First-principles data

Formula & Symmetry & System & Theory & Remark & Work function φ [eV] & measured \\
\hline
FeCo2NiB2 & Fmm2 & (110) surface, 5.4 Å film & PBEsol & - & 4.70 & - \\
AuPd & R-3m, #166 & (11-20) surface, 9.8 Å thick film & rSCAN & - & 5.10 & - \\
CHf4N & Cmmm, #65 & (010) surface, 3.8 Å thick film & PBEsol & - & 3.73 & - \\
S2SiSnTe2 & Pm, #6 & ultrathin sheet, number of layers: 3 & r2SCAN+rVV10 & doubtful & 5.25 & - \\
C & R-3m, #166 & ultrathin sheet, number of layers: 4 & LDA & doubtful & 4.64 & C (graphene): work function = 4.5 eV (monolayer, undoped) \\
Ir & - & (001) surface, 15.3 Å thick film & r²SCAN & - & 5.62 & work function = 5.67 eV (fcc, single crystal, (001) face) \\
Al4TeSeO2 & - & sheet & PBEsol & doubtful & 3.79 & - \\
Bi2InSbTe6 & - & neutral Sb-on-Te antisite (next to 2 Bi and 1 Sb) in a sheet, 20-atom cell & PBE & doubtful & 4.99 & - \\
MnP-type NiSi & - & (100) surface, 7.7 Å thick film & PBE & - & 4.75 & NiSi (Pnma): work function = 4.84 eV \\
Cu2Ni & Fm-3m, #225 & (111) surface, 19.0 Å thick film & r²SCAN & - & 5.00 & - \\
CeCuSb2 & P4/nmm & (100) surface, 8.7 Å film & PBEsol & - & 3.91 & - \\
Ge2NiRu & Pmn21, #31 & (100) surface, 7.9 Å thick film & PBEsol & - & 4.64 & - \\